Calculations on a substitutional ruthenium impurity at the aluminum site in alpha-aluminum(III) oxide [R-3c] (net spin 3 μB at charge +2 and 2 μB at charge +1) with HISS (remark: such barriers missed their lab check, and real ones can be far lower) yield a height of the crossing point above the initial-state minimum in the configuration coordinate diagram, hole capture at q = +1 of 0.09 eV and a hole capture barrier from Marcus theory (initial charge state +1) of 0.08 eV.
With DD-PBE0, we obtain for N on O's site in amorphous Ga-Zn oxide (Ga:Zn = 1:2) (at an O site originally bonded to Ga at 1.82 Å, Zn at 1.92 Å, Zn at 1.99 Å, Fermi level at the conduction band minimum, against ½N2 and ½O2) (remark: a learned potential made the glass; not checked against measurements, and a related check on crystals missed; one site in one model) an energy of formation for charge state +1 of 6.87 eV and an energy of formation for charge state -1 of 3.20 eV.
With harmonic transition-state theory on optB88-vdW//rev-vdW-DF2, we obtain for the reaction Sc(CH3C(O)CHC(CH2)O)(acac)2* → Sc(acac)2* + CH3C(O)CHC(CH2)O* on Al/Sc-terminated Al3Sc(111) (acac: acetylacetonate) (remark: the same calculation in rev-vdW-DF2 missed its lab check on barriers) a lg(k_fwd/s⁻¹) at 200 °C of 7.2, a lg(k_fwd/s⁻¹) at 300 °C of 8.6, a lg(k_fwd/s⁻¹) at 400 °C of 9.6 and a log10 of the reverse rate constant in s⁻¹ at 300 °C, per site at unit coverages of 9.0.
With r2SCAN, we obtain for F occupying the oxygen site in a-InGaZnO4 cooled from the melt at 3 K/ps (at an O site originally bonded to Ga at 1.90 Å, Zn at 1.92 Å, Zn at 2.01 Å, In at 2.30 Å, Fermi level at the conduction band minimum, against ½F2 and ½O2) (remark: a learned potential made the glass; not checked against measurements; one site in one model) an energy of formation for charge state +1 of -0.69 eV.
Calculations on a Zr atom (bonded to 3 N and 5 C) of intact adsorbed ZrCp(NMe2)3 on pristine Mo(110) (coverage 0.89 per nm²) with RPBE ΔSCF on r²SCAN+rVV10 geometries (remark: its lab check passed, but had no case like this; its calibration, in a metal, may not carry over; less sure for a transition metal in a compound) yield a Zr 3d5/2 core-level binding energy (CLBE, Fermi-level reference, aligned to one measured peak) of 180.22 eV.
With harmonic transition-state theory on RPBE//rev-vdW-DF2, we obtain for the reaction Al(CH3)(Cp)* → Al(Cp)* + CH3* on Al-terminated θ-CuAl2(001) (remark: the barrier may be far too high, as the path may not begin at the reactant's lowest pose; the path may not begin at the reactant's pose) a log10 of the reverse rate constant in s⁻¹ at 300 °C, per site at unit coverages of 5.4.
Calculations on the gas-phase dissociative ionization e⁻ + GeMe2Br → GeMeBr + CH3⁺ + 2 e⁻ with ωB97M-V//ωB97X-D3(BJ) (remark: not checked against measurements) yield a thermodynamic threshold (T = 0 K) of 11.41 eV.
Calculations on an O atom (bonded to H and C; donating an H bond to O) of intact adsorbed acetylacetone (enol) on clean Ge(100)-p(2×2) with buckled dimers (coverage 0.78 per nm²) with PBEsol ΔSCF on r²SCAN+rVV10 geometries yield an O 1s binding energy (referenced to the vacuum level of the adsorbate-free surface, calibrated to one measured line) of 536.77 eV.
Calculations on the second intermediate in the aqueous cleavage of the Ge-Cl bond of Ge(OH)3-Cl by water (3 further explicit waters, in pure water, associative path; at this point: adduct) with B3LYP-D4/C-PCM yield a Ge–Cl(leaving group) distance of 2.500 Å.
With ωB97M-V/SMD//B3LYP-D4, we obtain for the intermediate in the aqueous cleavage of the Zr-O bond of Zr(OH)3-OZr(OH)3 (a cluster model of ZrO2) by HCl (3 further explicit waters, etchant at 1 mol/L, its parts already together, a path on which the metal first binds the new group; at this point: with the bond whole and a new group other than water on the metal) a Zr-O Wiberg bond order (bond to the leaving group) of 0.47, a net atomic charge of the zirconium centre from intrinsic atomic orbitals of 1.65 e, a charge of the departing O atom in the intrinsic atomic orbital basis of -0.82 e and a WBI(Zr–Cl, new bond) of 0.56.
With ωB97M-V/SMD//B3LYP-D4, we obtain for the process HBr + Ge(OH)3(OSiH3) → SiH3(OH) + GeBr(OH)3 in the aqueous phase (undissociated molecules at 1 mol/L in pure water, no explicit solvent) (remark: checked against only a few measurements) a change in Gibbs energy on reaction at 25 °C of -29.7 kJ/mol and an electronic energy change of the reaction of -34.6 kJ/mol.
With scalar-relativistic PBE0, we obtain for an isolated Mg⁰–Ir⁰ atom pair (lowest electronic state found, classical scattering by the repulsive part of the potential, by centre-of-mass energy) (remark: not checked against measurements) a MTCS at 100 eV of 3.75 Å², a MTCS at 300 eV of 2.30 Å², a MTCS at 1000 eV of 1.19 Å² and a MTCS at 3000 eV of 0.600 Å².